First-principles data

PBE0-D3(BJ)/SMD//B3LYP-D4 predicts that the aqueous cleavage of the Si-O bond of Si(OH)-O at a bridgehead of the cage Si(OSiH2O)3SiH (a cluster model of SiO2) by acid hydrolysis with H3O⁺ (3 further explicit waters, etchant at 1 mol/L, associative path) (remark: this method missed its lab check; the change with temperature is unreliable; probably too high, as the hydronium must stay beside the bond) has a log₁₀(k_TST/s⁻¹) per bond (80 °C, [etchant] = 1 M) of -2.5 and a log₁₀(k_TST/s⁻¹) per bond (160 °C, [etchant] = 1 M) of -1.7.

PBE0-D3(BJ)/SMD//B3LYP-D4 gives HF2⁻-mediated Si–O bond scission in the SiO2 model cluster Si(OH)3-OSiH3 in water (1 further explicit water, etchant at 1 mol/L, associative path) (remark: this method missed its lab check; the change with temperature is unreliable; with so few waters the separated reactants lie too high, so the etchant seems too reactive) a log₁₀(k_TST/s⁻¹) per bond (80 °C, [etchant] = 1 M) of 4.8.

LC-ωPBE-D3(BJ)/SMD//B3LYP-D4 predicts that Si–O bond cleavage in Si(OH)3-OGe(OH)3 (a cluster model of SiGe oxide) by HF in aqueous solution (3 additional explicit water molecules, 1 M etchant, associative mechanism) (remark: this method missed its lab check; the change with temperature is unreliable) has a log₁₀(k_TST/s⁻¹) per bond (80 °C, [etchant] = 1 M) of 3.6.

r²SCAN-D4/SMD//B3LYP-D4 gives the SiH2(OH)-SiH2F + CH3CO3H reaction (aqueous Si-Si oxidation, cluster model of Si) (with 3 extra water molecules treated explicitly, 1 mol L⁻¹ etchant, oxidation via a multistep mechanism) (remark: this method missed its lab check; the change with temperature is unreliable) a log₁₀(k_TST/s⁻¹) per bond (80 °C, [etchant] = 1 M) of 8.0.

PBE0-D3(BJ)/SMD//B3LYP-D4 gives the reaction of HF2⁻(aq) with the silicon nitride model cage Si4(NH)6 that breaks the Si–N bond of Si(NH2)-NH at one corner (remaining corners terminated with H) (3 additional explicit water molecules, 1 M etchant, associative mechanism) (remark: this method missed its lab check; the change with temperature is unreliable; ωB97M-V's Si-N barriers are far below those from measured etch rates) a log₁₀(k_TST/s⁻¹) per bond (80 °C, [etchant] = 1 M) of 4.9.

r²SCAN-D4/SMD//B3LYP-D4 predicts that the aqueous cleavage of the Si-C bond of Si(OH)2F-CH2SiH3 (a cluster model of SiC or SiCO) by OH⁻ (3 further explicit waters, etchant at 1 mol/L, associative path) (remark: this method missed its lab check; the change with temperature is unreliable) has a log₁₀(k_TST/s⁻¹) per bond (80 °C, [etchant] = 1 M) of -4.1.

DLPNO-CCSD(T)/CBS//B3LYP-D4 plus ωB97M-V/SMD solvation gives the aqueous cleavage of the Si-H bond of Si(SiH3)(NH2)(OH)-H (a cluster model of silicon with nitrogen) by F⁻ (3 additional explicit water molecules, 1 M etchant, associative mechanism) (remark: this method missed its lab check; the change with temperature is unreliable) a log₁₀(k_TST/s⁻¹) per bond (80 °C, [etchant] = 1 M) of -0.7.

PBE0-D3(BJ)/SMD//B3LYP-D4 gives the aqueous cleavage of the Si-O bond of Si(OH)3-OSi(OH)3 (a cluster model of SiO2) by water (helped by acetic acid) (3 further explicit waters, etchant at 1 mol/L, associative path) (remark: this method missed its lab check; the change with temperature is unreliable) a log₁₀(k_TST/s⁻¹) per bond (80 °C, [etchant] = 1 M) of -0.7.

ωB97M-V/C-PCM//B3LYP-D4 predicts that the Si–N scission reaction between F⁻ and a water-solvated silicon nitride cluster (Si(NH2)3-N(SiH3)2) (3 additional explicit water molecules, 1 M etchant, associative mechanism) (remark: this method missed its lab check; the change with temperature is unreliable; ωB97M-V's Si-N barriers are far below those from measured etch rates) has a log₁₀(k_TST/s⁻¹) per bond (80 °C, [etchant] = 1 M) of -1.7.

LC-ωPBE-D3(BJ)/SMD//B3LYP-D4 gives Ge–Si oxidation by H2O2(aq) in SiGe modeled as the Ge(OH)3-SiH3 cluster (with 3 extra water molecules treated explicitly, 1 mol L⁻¹ etchant, oxidation via a multistep mechanism) (remark: this method missed its lab check; the change with temperature is unreliable; ωB97M-V's barriers for Ge and SiGe are far above those from measured etch rates) a log₁₀(k_TST/s⁻¹) per bond (80 °C, [etchant] = 1 M) of -6.1.

ωB97M-V/C-PCM//B3LYP-D4 gives HF2⁻-mediated Zr–O bond scission in the ZrO2 model cluster Zr(OH)3-OZr(OH)3 in water (3 additional explicit waters, etchant concentration 1 mol/L, via initial coordination of the entering group to the metal) (remark: this method missed its lab check; the change with temperature is unreliable; the metal has fewer neighbors than in many solids, so may react far more easily than its film; the metal may hold too few waters; ωB97M-V's barriers on metals are below measured ones; forms with a further bridge, which can be much lower, were left out) a log₁₀(k_TST/s⁻¹) per bond (80 °C, [etchant] = 1 M) of 3.0.

LC-ωPBE-D3(BJ)/SMD//B3LYP-D4 gives the attack by the O atom of aqueous NH2OH on Ta2O5 (modeled by the TaO(OH)2-OTaO(OH)2 cluster) with rupture of the Ta–O bond (3 additional explicit waters, etchant concentration 1 mol/L, via initial coordination of the entering group to the metal) (remark: this method missed its lab check; the change with temperature is unreliable; the metal has fewer neighbors than in many solids, so may react far more easily than its film; the metal may hold too few waters; ωB97M-V's barriers on metals are below measured ones; forms with a further bridge, which can be much lower, were left out) a log₁₀(k_TST/s⁻¹) per bond (80 °C, [etchant] = 1 M) of 4.8.